Formula	Space group	System	Functional	Remark	Energy of formation [eV]
V12RuGe3	Pmmm	neutral V-on-Ge antisite (site 1 of 2), 32-atom cell, from the pure elements	PBEsol	-	1.4
MoIrSi	Pnma	Mo_Ir⁰ defect, 24-atom cell, from the pure elements	HSE06	doubtful: it includes the strain energy of another functional's geometry	1.5
SnSi6C2Ge5	P1	Va_C⁰ defect (next to 3 Si and 1 Sn), 28-atom cell, from the pure elements	r2SCAN	-	-0.3
RuCu2O5	C2/m	Va_Cu⁰ defect (5-fold site), 32-atom cell, from the pure elements	vdW-DF-cx	doubtful: it includes the strain energy of another functional's geometry	1.4